{"formula": "Lu₁₅Bi₁₆RhO₄₈", "sg": "R3, #146", "xc": "r2SCANh", "heat of formation [eV/atom]": -2.4}
{"formula": "Rh₅AgSn₂", "sg": "I4₁/amd, #141", "xc": "r²SCAN", "heat of formation [eV/atom]": -0.2}
{"formula": "WMoO6", "sg": "P21", "case": "neutral O vacancy", "xc": "r²SCAN", "vacancy-induced change in total magnetic moment [μ_B]": 0.00}
{"formula": "V₂O₅", "sg": "Pnma, #62", "xc": "r²SCAN", "heat of formation [eV/atom]": -2.4, "expt.": "V2O5 (orthorhombic, Pmmn): formation enthalpy = -1551 kJ/mol (298 K)"}
{"formula": "FeNi₂Zn", "sg": "I4/mmm, #139", "xc": "r²SCAN", "total magnetic moment per atom [μ_B/atom]": 1.0}
{"formula": "ScNb₃Mo₂N₆", "sg": "P6̄, #174", "xc": "r²SCAN", "B0 [GPa]": 321}
{"formula": "Hf₅Re₁₂Os₁₂", "sg": "I4̄3m, #217", "xc": "r²SCAN", "heat of formation [eV/atom]": -0.2}
{"formula": "Gd₈Ta₇ReO₃₂", "sg": "C2, #5", "xc": "r²SCAN", "B0 [GPa]": 161}
{"formula": "RbK₂PrV₂O₈", "sg": "C2/m, #12", "xc": "r²SCAN", "calculated density [g/cm³]": 3.60}
{"formula": "La₃Y₂Ge₃", "sg": "P6₃/mcm, #193", "case": "(101̄1)-oriented surface", "xc": "r²SCAN", "γ_surf [J/m^2]": 1.0}
{"formula": "Ba₅Sn₃O", "sg": "I4/mcm, #140", "case": "(112)-oriented surface", "xc": "r²SCAN", "r²SCAN adsorption energy E_ads of molecularly adsorbed NH₃ [eV]": -0.65}
{"formula": "K₂Au₃Te₃", "sg": "R32, #155", "xc": "r²SCAN", "heat of formation [eV/atom]": -0.5}
{"formula": "Tl₂Hf₅TaSb₃S₁₈", "sg": "P321, #150", "xc": "r²SCAN", "heat of formation [eV/atom]": -1.2}
{"formula": "LiVSiO₄", "sg": "Pnma, #62", "case": "(010)-oriented surface", "xc": "r²SCAN", "VBM depth below vacuum [eV]": 4.4}
{"formula": "GeWO5", "sg": "P2/c", "xc": "r2SCAN+U+rVV10", "volume per atom [Å³ per atom]": 12}
{"formula": "AgSc₃₁Se₃₂S₁₆", "sg": "C2/m, #12", "case": "(101̄)-oriented surface", "xc": "r²SCAN", "γ_surf [J/m^2]": 0.5}
{"formula": "LiGaO2", "sg": "P-3m1", "case": "(0001) surface", "xc": "r2SCAN+rVV10", "VBM depth below vacuum (semi-local functional) [eV]": 6.22, "electron affinity (semilocal DFT) [eV]": 4.30}
{"formula": "Bi₃Ir₃O₁₁", "sg": "Pn3̄, #201", "xc": "r²SCAN", "heat of formation [eV/atom]": -1.1}
{"formula": "Li₃Mg₂Cr₃Si₄O₁₆", "sg": "C2/m, #12", "xc": "r2SCAN+U", "remark": "the magnetic order is undecided", "largest atomic magnetic moment [μ_B]": 2.43, "saturation magnetization [T]": 0.14, "energy by which FM order is favored over the best competing order [meV per magnetic atom]": -68}
{"formula": "CrOCl", "sg": "Pmmn, #59", "xc": "r2SCAN+U+rVV10", "G-modulus [GPa]": 36, "Young's modulus E [GPa]": 87}
{"formula": "NaCl-type PrO", "xc": "r²SCAN", "remark": "4f moments left out", "total magnetic moment per atom [μ_B/atom]": 0.0}
{"formula": "Al₃TaW₃N₈", "sg": "P6₃/mmc, #194", "xc": "r²SCAN", "total magnetic moment per atom [μ_B/atom]": 0.0}
{"formula": "Cs₂Cd₆S₇", "sg": "P4₂nm, #102", "case": "(210)-oriented surface", "xc": "r2SCAN+rVV10", "γ_surf [J/m^2]": 0.5}
{"formula": "NdRuSiH", "sg": "P4/nmm, #129", "case": "face: (0 0 1)", "xc": "r²SCAN", "relative area of the {001} form in the equilibrium morphology [%]": 17}